Calculations on a neutral Rh vacancy defect (14-fold site) in Rh₃CoGa₄ in P4/mmm (pure-element reservoirs, 32-atom supercell) with MACE-MPA-0 (machine-learned potential) yield an energy of formation of 1.25 eV.
With HSE06, we obtain for a neutral Ru vacancy defect in YbRu₂Si₂ in I4/mmm (pure-element reservoirs, 25-atom supercell) (remark: doubtful: it includes the strain energy of another functional's geometry) an energy of formation of 2.80 eV.
With HSE06, we obtain for a neutral Ni vacancy defect (12-fold site) in Ni₂CuAl₅ in R3m (pure-element reservoirs, 32-atom supercell) (remark: doubtful: it includes the strain energy of another functional's geometry) an energy of formation of 1.16 eV.
With PET-OMAD-S (machine-learned potential), we obtain for a neutral Sc-on-Sb antisite (site 1 of 2) in Sc4Sb2PS in P2/m (32-atom cell, from the pure elements) an energy of formation of 3.34 eV.
Calculations on a neutral Sn-on-Au antisite in AuCu4Sn3 in Pmm2 (32-atom cell, from the pure elements) with PBEsol yield an energy of formation of -0.73 eV.
Calculations on a neutral Ge interstitial in Ca3In4Ge2 in P31m (27-atom cell, from the pure elements) with PBEsol yield an energy of formation of 1.77 eV.
Calculations on a neutral Mg vacancy defect (next to 3 S and 1 Se) in ordered Mg₀.₅Cd₀.₅S₀.₅Se₀.₅ in Cm (pure-element reservoirs, 36-atom supercell) with LAK (remark: doubtful: it includes the strain energy of another functional's geometry) yield an energy of formation of 6.15 eV.
Calculations on a neutral native C interstitial in Nb₃TiC₂Ge₂ in P3m1 (pure-element reservoirs, 32-atom supercell) with r2SCAN+SOC (remark: doubtful: it includes the strain energy of another functional's geometry) yield an energy of formation of 1.15 eV.
With r2SCAN+SOC, we obtain for a neutral Zn-on-Sc antisite defect in LaScZn₄ in F-43m (pure-element reservoirs, 24-atom supercell) an energy of formation of 0.89 eV.
Calculations on a neutral Ag vacancy defect (site 1 of 3) in Pt₃Ag₅ in P4/mmm (32-atom supercell, Pt-rich conditions) with r2SCAN+D3(BJ)-ATM yield an energy of formation of 0.82 eV.
With MACE-MPA-0 (machine-learned potential), we obtain for a neutral Co-on-Ni antisite in Y2CoNiB2N2 in P-4m2 (32-atom cell, from the pure elements) an energy of formation of -0.18 eV.
With r2SCAN+D3(BJ)-ATM, we obtain for a neutral native In interstitial in ordered InAs₀.₈Sb₀.₂ in Cm (pure-element reservoirs, 30-atom supercell) (remark: doubtful) an energy of formation of 2.56 eV.
Calculations on a neutral native B interstitial in MgRh₃B in Amm2 (pure-element reservoirs, 30-atom supercell) with PBEsol yield an energy of formation of 0.01 eV.
Calculations on a neutral Ca vacancy defect in Ca₂TiVO₆ in C2/m (pure-element reservoirs, 40-atom supercell) with PBEsol (remark: doubtful) yield an energy of formation of 4.97 eV.
Calculations on a neutral Zr-on-In antisite defect in ScZr₉In₂ in P4/mmm (pure-element reservoirs, 24-atom supercell) with PBEsol yield an energy of formation of 1.66 eV.
Calculations on a neutral O vacancy (site 7 of 8) in SiO2 in P1 (24-atom cell, Si-rich) with PET-OMat-S (machine-learned potential) yield an energy of formation of 1.46 eV.
Calculations on a neutral Si vacancy defect in Ge₆SiC in R3m (pure-element reservoirs, 32-atom supercell) with LAK (remark: doubtful: it includes the strain energy of another functional's geometry) yield an energy of formation of 3.00 eV.
With PET-OMat-S (machine-learned potential), we obtain for a neutral Al-on-P antisite defect in SrAl₂P₂ in P6₃/mmc (pure-element reservoirs, 40-atom supercell) an energy of formation of 3.33 eV.
Calculations on a neutral native Zr interstitial in HfZrTaS₆ in P312 (pure-element reservoirs, 27-atom supercell) with r2SCAN+D3(BJ) yield an energy of formation of -2.23 eV.
With r2SCAN+D3(BJ)-ATM, we obtain for a neutral N interstitial in VSe2 in P63/mmc (36-atom cell, V-rich) (remark: doubtful: it includes the strain energy of another functional's geometry) an energy of formation of 1.83 eV.
With HSE06, we obtain for a neutral Nb-on-Mo antisite (next to 6 Nb and 2 Ti) in TiNb5Mo6 in Immm (24-atom cell, from the pure elements) (remark: doubtful: it includes the strain energy of another functional's geometry) an energy of formation of 0.28 eV.
Calculations on a neutral Al vacancy defect in Pd₅Al₃ in P6₃/mcm (32-atom supercell, Al-rich conditions) with r2SCAN yield an energy of formation of 2.67 eV.
Calculations on a neutral Mg vacancy defect (site 3 of 3) in Mg₃GaAlN₄ in Cc (pure-element reservoirs, 36-atom supercell) with PBEsol yield an energy of formation of 3.88 eV.
With PBEsol, we obtain for a neutral Ir-on-Ni antisite defect (4-fold site) in Y₂IrNi₃As₄ in P-4m2 (pure-element reservoirs, 30-atom supercell) an energy of formation of -0.18 eV.